Compound & Theory & Remark & Upper-limit estimate of log10(k$_∞$ / s⁻¹) at T = 200 °C & Upper-limit estimate of log10(k$_∞$ / s⁻¹) at T = 300 °C & Upper-limit estimate of log10(k$_∞$ / s⁻¹) at T = 400 °C \\
\hline
the gas-phase reaction CrO2(NH2)2 → CrO2(NH2) + NH2 & a collision-limit estimate on PBE0-D3(BJ) & not checked against measurements & -9.4 & -4.6 & -1.3 \\